DFT results

- near-interfacial O_i defect in an a-La2O3/a-SiO2 stack, in amorphous La2O3, 3.2 Å away from interface 1, relaxed coordination 4 × La + 1 × O in charge state +2 and 4 × La in charge state -2: TASK (remark: one site in one model; a metastable level in HSE06; includes a wider rearrangement of the stack; the defect moves or rebonds away from this site; not converged with the cell's size; the same calculation in HSE06 missed its lab check) Fermi level above the amorphous La2O3 VBM at which charge states +2 and +1 have equal formation energy 1.25 eV, Fermi level above the amorphous La2O3 VBM at which charge states +1 and 0 have equal formation energy 0.79 eV
- interstitial H near the interface of amorphous La2O3 on amorphous HfO2, 3.8 Å into the amorphous HfO2 from interface 1, bonded to 1 O at charge +1, bonded to 2 Hf + 2 La at charge -1: DFT-r2SCAN (remark: one site in one model; one charge is only metastable; its depth differs with its charge; the same calculation in HSE06 missed its lab check) Fermi level above the amorphous La2O3 VBM at which charge states +1 and 0 have equal formation energy 4.13 eV